| Formula | System | Method | Remark | Result |
|---|---|---|---|---|
| amorphous InGaZnO4 quenched at 3 K/ps | O atom (of a hydroxyl; neighbours Ga at 1.94 Å (which has 6 O), Ga at 2.07 Å (5 O), Zn at 2.50 Å (5 O); H at 0.972 Å; 0.97 Å from the defect) at interstitial H (charge -1; as a hydroxyl; nearest metals Ga at 2.4 Å, Ga at 2.5 Å, Zn at 2.5 Å, Ga at 2.6 Å and In at 2.7 Å) | r2SCAN ΔSCF | a learned potential made the glass; metals trap two of the electrons, and in HSE06 such forms are almost never as stable as charge +1; includes a lasting rearrangement of the glass; without the cell's charged background, about 0.2 eV higher per unit of positive charge | E_B(O 1s) − ⟨E_B(O 1s, defect-free film)⟩ 0.99 eV |
| low-cristobalite SiO2 (101) facet carrying trimethylsilyloxy groups at 2.4/nm² and OH at 2.4/nm² | O atom (in N2O; bonded to N, and to Si of the surface) of reacted N2O (turned into CH3N2O (with CH3 from the slab, on Si)), adsorbed at a surface density of 0.61 × 10¹⁴ per cm² | r2SCAN ΔSCF on r2SCAN+rVV10 geometries | not checked against measurements; one of several forms of this termination; other products may be lower | O 1s core-level shift (CLS) from the line of O bound to N in gas-phase N2O -4.37 eV; O 1s initial-state shift vs. N-bound O in N2O(g) -2.19 eV; O 1s final-state shift (screening part only) vs. N-bonded O in N2O(g) -2.18 eV |